- HfV2SnS8 in Pm, two-dimensional structure, 1 ML: BEEF-vdW total magnetic moment per atom 0.17 μB per atom
- Ru2CoAl2 in I4/mmm: DFT-LDA elastic constant C13 161.8 GPa, elastic constant C33 278.3 GPa, elastic constant C44 166.4 GPa, maximum atom-resolved spin moment 1.746 μB, magnetocrystalline anisotropy energy (MAE, easy axis positive) 0.017 meV atom⁻¹, MAE density (easy axis if positive) 0.220 MJ/m³
- magnesium oxide(11-20) slab in P63mc, thickness t = 8.1 Å: r2SCAN meta-GGA VBM depth below vacuum 5.73 eV; vs observed: MgO (Fm-3m): ionisation energy = 6.7 eV (MIES)
- Rb2Zn2OS2 in C2/m, neutral sulfur vacancy, 28-atom host supercell: HSE06 hybrid DFT theoretical largest Eg near the Fermi energy 1.982 eV, theoretical ε(lowest unoccupied) − ε(highest occupied) 1.982 eV
- Sb6Se2Te7 in Cm, neutral Te-on-Se antisite (6-fold site), 45-atom cell, from the pure elements: rVV10 defect formation enthalpy ΔHf 0.34 eV
- Sc2MoO6 in P42/mnm: HISS theoretical band gap Eg 3.75 eV
- Ti3Co2Au3 in P-62m, substitutional cadmium on the gold site, substitution level 1/9: r2SCAN meta-GGA a 6.862 Å, c 2.941 Å, mean dopant-site bond length (CN = 12) 2.865 Å, lattice volume change on a per-atom basis 0.740 %
- stannite Cu2HgSiTe4 in I-42m, Au substituting for Cu, 1 in 8: DFT (PBEsol) substitution energy E_sub 0.28 eV
- La4Zr3ScBi2Sb2 in C2: HSE06 hybrid DFT (remark: doubtful: the cell and its end members may not have kept one structure) E_mix (ref. La2Sc2BiSb and La2Zr2BiSb, both I4mm) 15.89 meV atom⁻¹
- ZrTaSeTe3 in P3m1, neutral tellurium vacancy (site 2 of 3), 24-atom host supercell: rMS-RPBEl electronic density of states near the Fermi level (within about 0.4 eV) 0.581 states/eV per atom
- chalcopyrite AGSe, substitutional carbon on the selenium site, substitution level 1/16: DFT (PBEsol) theoretical largest Eg near the Fermi energy 0.249 eV, theoretical ε(lowest unoccupied) − ε(highest occupied) 0.000 eV; vs observed: undoped AgGaSe2 (I-42d): band gap = 1.8 eV
- Rb4KH5 in R-3m: OFR2 theoretical minimum direct energy gap 3.129 eV
- LaInAl in P-6m2, (11-20) surface, 4.8 Å film: DFT (PBEsol) mean distance to the closest neighbouring atom 2.947 Å, film thickness t from the outermost nuclear positions 2.846 Å, closest atom–atom distance 2.806 Å
- WSi2O6 in C2/c, substitutional niobium on the tungsten site, substitution level 1/4: r2SCAN meta-GGA theoretical largest Eg near the Fermi energy 1.861 eV
- Ru3Ga2Al, (010)-oriented film, slab thickness ca. 13 Å, Miller indices {110} referred to the underlying cubic lattice: DFT (PBEsol) electronic density of states near the Fermi level (within about 0.2 eV) 1.015 states/eV per atom
- Nb6FeRu in Pm-3: revTPSS electronic density of states near the Fermi level (within about 0.4 eV) 0.830 states/eV per atom
- Ir2Co3Ag in P3m1: DFT (PBEsol) cell volume per atom 12.9 Å^3/atom
- VPt3S8 in P-3m1, substitutional iron on the platinum site (site 1 of 2), substitution level 1/9: HSEsol total magnetization of the cell 3.915 μB, maximum atom-resolved spin moment 1.232 μB
- Zr2Ge, (100)-oriented film, ca. 10 Å thick: HSE06 hybrid DFT electronic density of states near the Fermi level (within about 0.2 eV) 0.783 states/eV per atom
- Pb4SnS4Se in C2: r2SCAN meta-GGA a 7.336 Å, b-axis lattice constant 21.17 Å, c 4.233 Å
- copper thiophosphate in Pmn21, substitutional iodine on the sulfur site (site 2 of 3), substitution level 1/16: HISS theoretical largest Eg near the Fermi energy 1.154 eV, theoretical ε(lowest unoccupied) − ε(highest occupied) 1.154 eV, total magnetization of the cell 1 μB, maximum atom-resolved spin moment 0.236 μB
- Y4BSe2S in Cmmm: r2SCAN meta-GGA cell volume per atom 22.5 Å^3/atom
- CdZn5Se4TeS in P3: r2SCAN meta-GGA cell volume per atom 23.8 Å^3/atom
- BeCu2I4 in I-42m, neutral iodine self-interstitial, 35-atom host supercell: r2SCAN+D3(BJ) total magnetization of the cell 1 μB, maximum atom-resolved spin moment 0.185 μB
- rhombohedral bismuth ferrite, substitutional arsenic on the iron site, substitution level 1/8: r2SCAN+rVV10 total magnetization of the cell 5 μB, maximum atom-resolved spin moment 3.901 μB
- Pd7Cu4In in P-1, neutral palladium vacancy (site 2 of 4), 24-atom host supercell: HSE06 hybrid DFT electronic density of states near the Fermi level (within about 0.4 eV) 0.268 states/eV per atom
- RhTe6I3 in R-3c, substitutional ruthenium on the rhodium site, substitution level 1/4: SCAN+rVV10 (remark: doubtful: it includes the strain energy of another functional's geometry) substitution energy E_sub 1.28 eV
- BaSI(010) slab in C2/m, thickness t = 9.5 Å: HSE06 hybrid DFT surface energy σ 0.24 J/m2
- HfWO5 in Cc, substitutional tantalum on the tungsten site, substitution level 1/4: mBEEF total magnetization of the cell 1 μB, maximum atom-resolved spin moment 0.610 μB
- Hf5TaRu6 in Immm, neutral hafnium vacancy (site 3 of 3), 24-atom host supercell: r2SCAN meta-GGA electronic density of states near the Fermi level (within about 0.4 eV) 0.238 states/eV per atom
- Rb2KCoH6 in Fm-3m: HSE06 hybrid DFT ΔEf -0.26 eV/atom
- Zr3GaO in Cmcm, neutral Ga vacancy, 30-atom cell: HSE06 hybrid DFT electronic density of states near the Fermi level (within about 0.4 eV) 0.464 states/eV per atom